crystal & space group & system & theory & remark & result & measured \\
\hline
ordered BaI0.25Cl1.75 & Pm & - & LDA & - & ρ 4.535 g/cm³; mean nearest-neighbour (NN) spacing 3.070 Å; lattice parameter along the a axis 7.874 Å; length of lattice vector b 4.629 Å; unit cell dimension c 9.287 Å; angle β between the conventional lattice vectors a and c 90.27 deg & - \\
NaBiSSe & R3m & - & PET-MAD-S 1.6 (machine-learned potential) & - & bulk modulus 39 GPa & - \\
GaAl2As3 & Imm2 & (010) facet, film thickness 6.0 Å & PBE+D4 & - & calculated bandgap energy 0.31 eV & - \\
MgSnCTe & R3m & (11-20) facet, film thickness 5.8 Å & PBE & - & ionization potential (IP) 4.48 eV & - \\
ordered GeTe0.75S0.25 & R3m & - & PBE & doubtful: the gap is so narrow that the bands may be inverted & mh* (harmonic average over directions) 0.059 mₑ & - \\
RhPt & P4/mmm & (110) surface, 7.7 Å film & PBEsol & - & work function 5.50 eV & - \\
NbWS4 & Cm & - & PET-OMat-S (machine-learned potential) & doubtful: it includes the strain energy of another functional's geometry & formation energy per atom -0.91 eV per atom & - \\
Ta6AlSiC4 & P-6m2 & - & PBE & - & density of states within about 0.4 eV of the Fermi energy 0.335 states/eV per atom & - \\
LaCo4Ni & Cmmm & - & MACE-MPA-0 (machine-learned potential) & - & Debye temperature from elastic constants 321.4 K & - \\
CoFe & Cmmm & neutral iron-on-cobalt antisite (Fe(Co)), Co-rich limit, 32-atom supercell & PBEsol & - & formation enthalpy -0.16 eV & - \\
TiSi2O6 & C222 & substitutional nitrogen on the oxygen site (N(O)) (next to 2 Si), 4.17% N doping & PBEsol & - & lattice parameter along the a axis 5.157 Å; length of lattice vector b 9.404 Å; unit cell dimension c 5.858 Å; average of the 2 shortest interatomic distances from the doping site 1.683 Å; relative change in volume per atom 0.592 % & - \\
SnPb2Ge3 & I-4m2 & (100) surface, 6.7 Å film & PBE & - & density of states within about 0.2 eV of the Fermi energy 0.395 states/eV per atom & - \\
pyrite-type platinum diantimonide & Pa-3 & (001) facet, film thickness 12.9 Å & PBEsol & - & mean nearest-neighbour (NN) spacing 2.626 Å; distance between the top and bottom atomic planes of the slab 11.07 Å; minimum interatomic distance 2.608 Å & - \\
ordered KBr0.5Cl0.5 & P4/mmm & neutral vacant chlorine site (Va(Cl)), simulation box of 32 atoms & PBEsol & - & mean outward relaxation of the nearest neighbours around the defect 0.076 Å; largest displacement of a host atom 0.083 Å & - \\
ZrSSe & R3m & ultrathin sheet, thickness of 3 layers & PBE+D3(BJ) & doubtful & ionization potential (IP) 5.83 eV & - \\
Cd2HgZnTe4 & P3m1 & substitutional arsenic on the tellurium site (As(Te)) (next to 3 Hg and 1 Zn), on 1 of 16 sublattice sites & LDA & doubtful: it includes the strain energy of another functional's geometry & energy of substitution 0.84 eV & - \\
YSc3InN5 & Imm2 & (010) surface, 4.6 Å film & PBEsol & - & surface energy 1.09 J/m² & - \\
Pb3HfZrTiO9 & P3m1 & - & SevenNet-0 (machine-learned potential) & - & elastic constant C11 194.9 GPa; elastic constant C12 110.7 GPa; elastic constant C13 68.21 GPa; elastic constant C33 181.2 GPa; elastic constant C44 -30.72 GPa; maximum phonon frequency at Γ (simulation cell) 767.4 cm⁻¹ & - \\
Sc2InGaN4 & Pmm2 & - & PBEsol & doubtful & mh* (harmonic average over directions) 0.574 mₑ & - \\
Pt2Pd2Al3Zn & Fmm2 & - & LDA & doubtful: it includes the strain energy of another functional's geometry & excess enthalpy over a mechanical mixture of Pmmm PtPdZn2 and Pmmm PtPdAl2 -7.699 meV per atom & - \\
TiSi3C4 & P3m1 & - & PBEsol & - & formation energy per atom -0.17 eV per atom & - \\
Ti2SiGe & C2/m & (010) surface, 3.6 Å film & PBE & doubtful: it includes the strain energy of another functional's geometry & surface energy 1.44 J/m² & - \\
thallium(I) fluoride-I & - & ultrathin sheet, thickness of 2 layers & LDA & - & calculated bandgap energy 3.10 eV & - \\
ordered Sr0.5Ca0.5Br2 & R-3m & - & PBE & - & atomic volume 32.6 Å3/atom & - \\
AgCu & C2/m & (001) facet, film thickness 12.9 Å & r2SCAN & - & calculated bandgap energy 0.00 eV & - \\
quartz (silicon dioxide) & P3121 & (0001) facet, film thickness 5.5 Å & LAK & - & electron affinity χ 4.57 eV & SiO2 (phase not stated): electron affinity 0.9 eV \\
Sb4SSe2Te3 & - & neutral vacant antimony site (Va(Sb)) (next to 2 S, 3 Se and 1 Te) in a sheet, 20 atoms per supercell, pure elements as reference & PBE+D3(BJ) & doubtful: it includes the strain energy of another functional's geometry & formation enthalpy 2.01 eV & - \\
Al12As9SbP2 & Pm & - & PET-MAD-S 1.6 (machine-learned potential) & - & formation energy per atom -0.59 eV per atom & - \\
HfZrO4 & Pc & neutral Hf vacancy, 24-atom cell, from the pure elements & LAK & doubtful: it includes the strain energy of another functional's geometry & formation enthalpy 17.31 eV & - \\
ordered Hf0.5Zr0.5S2 & I-4m2 & - & PBE & - & calculated minimum direct energy gap 0.997 eV & - \\
ruthenium metal (Ru) & Fm-3m & (111) facet, film thickness 6.5 Å & PBEsol & - & mean nearest-neighbour (NN) spacing 2.600 Å; distance between the top and bottom atomic planes of the slab 4.194 Å; minimum interatomic distance 2.600 Å & - \\
In6P4SbAs & C2 & - & PBE & - & average distance d_avg from As to the 4 nearest atoms 2.682 Å; average distance d_avg from Sb to the 4 nearest atoms 2.799 Å & - \\